Calculations on the intermediate in the aqueous cleavage of the Si-Cl bond of Si(SiH3)3-Cl (a cluster model of silicon after a halogen's etch) by HF2⁻ (4 further explicit waters, etchant at 1 mol/L, associative path; at this point: adduct) with ωB97M-V/SMD//B3LYP-D4 yield a Wiberg bond index (WBI) for the Si-Cl bond to the departing group of 0.26, an IAO-derived charge of the silicon center of 0.47 e, an IAO-derived partial atomic charge on the Cl being displaced of -0.70 e and a Wiberg bond order of the new Si–F bond of 0.46.